{"compound": "Zr2HfN4", "space_group": "Cmcm, no. 63", "method": "HSE06 hybrid DFT", "calculated bandgap [eV]": 0.7}
{"compound": "OsScB2", "space_group": "Pnma, no. 62", "experimental value": "band gap = 0 eV (B2LuRu type, a metal, no gap)", "method": "r2SCAN meta-GGA", "calculated bandgap [eV]": 0.0}
{"compound": "Pt6MnTa", "space_group": "P4/mmm, no. 123", "method": "r2SCAN meta-GGA", "calculated bandgap [eV]": 0.0}
{"compound": "LaGeSe3", "space_group": "P2_1/c, no. 14", "method": "HSE06 hybrid DFT", "calculated bandgap [eV]": 2.3}
{"compound": "HgPt2S3", "space_group": "P-3m1", "method": "r2SCAN meta-GGA", "calculated bandgap [eV]": 0.0}
{"compound": "ordered CdSn0.125Ge0.875P2", "space_group": "I-4, no. 82", "method": "r²SCANh", "calculated bandgap [eV]": 1.7}
{"compound": "CuLaTeSe", "space_group": "P2_1/c, no. 14", "method": "DD-r²SCANH with spin-orbit coupling", "calculated bandgap [eV]": 0.9}
{"compound": "MgBiO3", "space_group": "R3, no. 146", "method": "DD-RSH-CAM with spin-orbit coupling", "calculated bandgap [eV]": 2.8}
{"compound": "V3Sc2O8", "space_group": "C2/m, no. 12", "method": "HSE06 hybrid DFT", "calculated bandgap [eV]": 2.1}
{"compound": "lithium aluminum telluride", "space_group": "I-42d, no. 122", "method": "DD-RSH-CAM with spin-orbit coupling", "calculated bandgap [eV]": 3.3}
{"compound": "ScHI2", "space_group": "P6_3/mmc, no. 194", "method": "rev-vdW-DF2", "calculated bandgap [eV]": 1.9}
{"compound": "MnIrO4", "space_group": "Cmmm", "method": "r2SCAN meta-GGA", "calculated bandgap [eV]": 0.0}
{"compound": "O1-nickel dioxide", "space_group": "P-3m1, no. 164", "method": "r²SCAN+U", "calculated bandgap [eV]": 1.7}
{"compound": "Sc7BiLa8O24", "space_group": "P-1, no. 2", "method": "DD-r²SCANH with spin-orbit coupling", "calculated bandgap [eV]": 4.4}
{"compound": "6H-perovskite ZnBa3Sb2O9", "method": "HSE06 hybrid DFT", "calculated bandgap [eV]": 4.1}
{"compound": "Au4Sb2O5", "space_group": "Pnna, no. 52", "method": "HSE06 hybrid DFT", "calculated bandgap [eV]": 2.4}